Within r2SCAN, Na2MnTiS4 [P2/m] (remark: may be too low, without LO-TO splitting) is found to have a highest phonon frequency of 359 cm-1.
Within HSE06 + SOC, n-type carriers in enargite-type Cu3S4Sb is found to have a highest power factor over relaxation time (300 K) of 8.9 ×10¹⁰ W/(m K² s), a highest power factor over relaxation time (600 K) of 20 ×10¹⁰ W/(m K² s) and a highest power factor over relaxation time (900 K) of 28 ×10¹⁰ W/(m K² s).
Within r2SCAN, Y4C7 [P21/c] is found to have a mean on site force constant (Y) of 166 N/m and a mean on site force constant (C) of 412 N/m.
C6H11O5N [P1] was studied in r2SCAN+rVV10 (remark: without LO-TO splitting), where its highest zone-center phonon frequency equals 3433 cm-1.
Ru3Sb2Zr2 [R3m] was studied in r2SCAN + SOC (remark: The undoped crystal's own electrons and holes change the coefficient by 10 μV/K or more up to 10¹⁸ per cm³ at 600 K and up to 10¹⁹ at 900 K, and the second set's often at heavier doping and lower temperature too. Those values hang on the gap, and on giving electrons and holes the same relaxation time. HSE06 gives these bands a gap of 1.15 eV), where its undoped conductivity over relaxation time (600 K) equals 0.019 ×10¹⁸ per Ω m s and its undoped conductivity over relaxation time (900 K) equals 0.35 ×10¹⁸ per Ω m s.
YAsO3 [R3m] was studied in r2SCAN (remark: without LO-TO splitting), where its highest zone-center phonon frequency equals 746 cm-1.
Within r2SCAN + SOC, n-type carriers in CeHf3O8 [P1] (remark: The electrons are so heavy that they may hop rather than move in bands, which the calculation assumes) is found to have a highest power factor over relaxation time (300 K) of 0.82 ×10¹⁰ W/(m K² s), a highest power factor over relaxation time (600 K) of 0.58 ×10¹⁰ W/(m K² s) and a highest power factor over relaxation time (900 K) of 0.48 ×10¹⁰ W/(m K² s).
Re6S11Sr2 [R-3c] was studied in r2SCAN, where its rms displacement along one axis at 0 K (Sr) equals 0.051 Å, its rms displacement along one axis at 0 K (Re) equals 0.026 Å and its rms displacement along one axis at 0 K (S) equals 0.048 Å.
Bi2S6SnSr [R3] was studied in r2SCAN+rVV10, where its mean on site force constant (Sr) equals 86 N/m, its mean on site force constant (Bi) equals 93 N/m, its mean on site force constant (Sn) equals 150 N/m and its mean on site force constant (S) equals 90 N/m.
InMgMnO4 [P4122] (at 600 kelvin) was studied in r2SCAN+U, where its median free path (heat carriers) equals 72 nm, its median speed (heat carriers) equals 3.5 km/s and its median lifetime (heat carriers) equals 15 ps.
CaGeMg [Pnma] (at 600 kelvin) was studied in r2SCAN, where its lattice thermal conductivity (a) equals 2.3 W/(m K), its lattice thermal conductivity (b) equals 2.4 W/(m K) and its lattice thermal conductivity (c) equals 2.2 W/(m K).
C4H10CaN2O5 [P-1] was studied in HSE06, where its electronic permittivity equals 2.48, its refractive index equals 1.58, its birefringence equals 0.101, its reflectance below the gap equals 0.050 and its electronic polarisability equals 14.5 Å³ per formula unit.